First-principles data

- CsNaCd2Sb2 (P-3m1), As substituting for Sb, 1 in 8: LDA electronic density of states near the Fermi level (within about 0.4 eV) 0.159 states/eV per atom
- SnGe4Si9 (R3m), neutral Si-on-Ge antisite (next to 1 Si and 3 Sn), 42-atom cell: HSE06 electronic density of states near the Fermi level (within about 0.4 eV) 0.035 states/eV per atom
- Zr2Hf3Ge3 (P6_3/mcm), Ga substituting for Ge (GaGe), 1 in 12: r²SCAN+SOC electronic density of states near the Fermi level (within about 0.4 eV) 0.478 states/eV per atom
- TiZrSi (P31m): HSE12s electronic density of states near the Fermi level (within about 0.4 eV) 0.502 states/eV per atom
- CdTa5S12 (P-62m), close pair: r²SCAN-L electronic density of states near the Fermi level (within about 0.4 eV) 0.526 states/eV per atom
- Cu8Y3Mg (Cm), Ag substituting for Cu (AgCu) (site 3 of 4), 1 in 24: r2SCAN electronic density of states near the Fermi level (within about 0.4 eV) 0.560 states/eV per atom
- Bi5La3Mg (P6_3/mcm), Cd substituting for Mg (CdMg), 1 in 4: PBEsol electronic density of states near the Fermi level (within about 0.4 eV) 0.574 states/eV per atom
- SnAl2La5 (I4/mcm), neutral Al-on-Sn antisite defect (AlSn), 32-atom cell: r²SCAN+SOC electronic density of states near the Fermi level (within about 0.4 eV) 1.019 states/eV per atom
- CuNi3S8 (R-3), neutral S monovacancy (VS) (next to 1 Cu, 2 Ni and 1 S), 24-atom cell: mBEEF electronic density of states near the Fermi level (within about 0.4 eV) 0.376 states/eV per atom, spin polarization around the Fermi energy 20.36 %, net spin magnetic moment per cell 9.23 Bohr magnetons, maximum spin magnetic moment on a single atom 1.231 Bohr magnetons
- Al5NiCo2 (R-3m), Hg substituting for Al (HgAl) (site 3 of 3), 5% Hg: TM electronic density of states near the Fermi level (within about 0.4 eV) 0.796 states/eV per atom, spin polarization around the Fermi energy -51.72 %, net spin magnetic moment per cell 14.51 Bohr magnetons, maximum spin magnetic moment on a single atom 1.499 Bohr magnetons
- NiMoB2 (Pnma): HSE03 electronic density of states near the Fermi level (within about 0.4 eV) 0.213 states/eV per atom
- Fe4YAs2 (P4_2/mnm), P substituting for As (PAs), 1 in 8: PBEsol (remark: doubtful) electronic density of states near the Fermi level (within about 0.4 eV) 0.999 states/eV per atom, spin polarization around the Fermi energy -2.81 %, net spin magnetic moment per cell 4.839 Bohr magnetons, maximum spin magnetic moment on a single atom 1.393 Bohr magnetons
- Nb2La2O5S2 (I4/mmm), neutral B interstitial (B_i), 33-atom cell: r2SCAN electronic density of states near the Fermi level (within about 0.4 eV) 0.098 states/eV per atom
- HfNiP (Pnma), neutral P vacancy, 24-atom cell: r2SCAN electronic density of states near the Fermi level (within about 0.4 eV) 0.479 states/eV per atom
- Zr6N5 (C2/m): HISS electronic density of states near the Fermi level (within about 0.4 eV) 0.309 states/eV per atom
- Ni2KTeSe (Cmcm): HSE06 electronic density of states near the Fermi level (within about 0.4 eV) 0.332 states/eV per atom
- Cd4Pt2Ba (P4_2/mnm), Mg substituting for Cd (MgCd), 1 in 16: HSE06 electronic density of states near the Fermi level (within about 0.4 eV) 0.289 states/eV per atom
- Al5Ni2TaTi2 (P4/mbm), neutral Al monovacancy (VAl) (next to 4 Al, 4 Ni and 4 Ti), 40-atom cell: r²SCAN+rVV10 electronic density of states near the Fermi level (within about 0.4 eV) 0.570 states/eV per atom
- MoSc5N6 (C2/m), O substituting for N (ON) (site 2 of 2), 1 in 18: HSE06 (remark: doubtful: the cells may differ in a second way, such as a distortion that only some of them made, so their differences needn't come from the stated change) electronic density of states near the Fermi level (within about 0.4 eV) 0.192 states/eV per atom
- AlRu4Ti3 (Pmmm), neutral Ti monovacancy (VTi) (14-fold site), 32-atom cell: PBEsol electronic density of states near the Fermi level (within about 0.4 eV) 0.585 states/eV per atom
- BiY6Se5 (C2/m): PBEsol electronic density of states near the Fermi level (within about 0.4 eV) 0.462 states/eV per atom
- Al2NiTi6 (P-62m), neutral Ti monovacancy (VTi) (13-fold site), 27-atom cell: r²SCAN+rVV10 electronic density of states near the Fermi level (within about 0.4 eV) 0.948 states/eV per atom
- Nb6VZr (Amm2): r2SCAN electronic density of states near the Fermi level (within about 0.4 eV) 1.439 states/eV per atom
- Mo4ZrY (F-43m), Nb substituting for Zr (NbZr), 1 in 4: HISS+SOC electronic density of states near the Fermi level (within about 0.4 eV) 0.627 states/eV per atom
- U3LaAs4 (Pm-3m): r²SCAN+SOC electronic density of states near the Fermi level (within about 0.4 eV) 1.050 states/eV per atom
- In2Ba4O (I4_1/amd), Bi substituting for In (BiIn), 1 in 8: vdW-DF3-opt2 electronic density of states near the Fermi level (within about 0.4 eV) 0.472 states/eV per atom
- AlB3PSbAs2 (Cm): optPBE-vdW electronic density of states near the Fermi level (within about 0.4 eV) 0.054 states/eV per atom
- InPd (Pm-3m): r2SCAN electronic density of states near the Fermi level (within about 0.4 eV) 0.323 states/eV per atom
- CuSc4C2Sb (P-6m2): PBEsol electronic density of states near the Fermi level (within about 0.4 eV) 0.480 states/eV per atom
- Al5CoSc (P4/mmm), Mn substituting for Co (MnCo), 1 in 4: TM electronic density of states near the Fermi level (within about 0.4 eV) 0.396 states/eV per atom
- Bi2NiZr4 (I4/mcm): HSE06 electronic density of states near the Fermi level (within about 0.4 eV) 0.662 states/eV per atom
- Bi2Ta3S6 (P6_3/mcm): r2SCAN electronic density of states near the Fermi level (within about 0.4 eV) 0.362 states/eV per atom